compound & space group & theory & computed E$_g$ [eV] \\
\hline
monoclinic Hg2 Mg1 S3 & Cc, #9 & r²SCAN0 & 2.4 \\